DFT results

formula, space group, system, method, remark, result
Mg3ZnSSe3, R3m, -, GGA-PBE, -, ΔE_f -1.1 eV per atom
Ni3Al2, "P4/mmm, tetragonal", "biaxial ε_∥ = +2.25%, (001) plane", GGA-PBE, doubtful, maximum atom-resolved spin moment 0.180 Bohr magnetons
cadmium metavanadate, "C2/m, monoclinic", -, BLYP, doubtful, directional harmonic mean hole mass ⟨1/m_h*⟩⁻¹ 2.584 mₑ
BeZn2S2Se, "Imm2, orthorhombic", -, GGA-PBEsol, -, electron band mass 0.20 mₑ
W2TiMoSe8, "Pmm2, orthorhombic", under 0.5 GPa pressure, r2SCAN+D3(BJ), -, mean atomic volume 21 Å³ per atom
PbZnF4, Cmc21, -, HSE06@PBE, -, theoretical lowest direct bandgap 6.376 eV
HfSiC2, "Pmm2, orthorhombic", -, GGA-PBEsol, -, density of states within about 0.2 eV of the Fermi energy 0.374 states/eV per atom
YNi4B, "P6/mmm, hexagonal", -, GGA-PBEsol, -, lattice parameter a 4.915 Å; cell parameter along the c axis 6.877 Å; theoretical density 7.721 g/cc; ⟨d_NN⟩ 2.229 Å
FeCo6Pt, "P4/mmm, tetragonal", "biaxial ε_∥ = +1.5%, (110) plane", PET-OMat-S (machine-learned potential), -, energy relative to the unstrained structure 5.598 meV per atom; mean in-plane stress (negative in compression) 5.048 GPa
Ag5Cl4Br, "C2/m, monoclinic", "biaxial ε_∥ = -3%, (001) plane", GFN1-xTB (tight binding), -, theoretical electronic band gap 1.6 eV
Sb2AlAs3, "P3m1, trigonal", -, SevenNet-l3i5 (machine-learned potential), without LO-TO splitting, ω_max(Γ) 328 1/cm
ScBiO2S, "I4mm, tetragonal", -, GGA-PBEsol, -, ΔE_f -2.0 eV per atom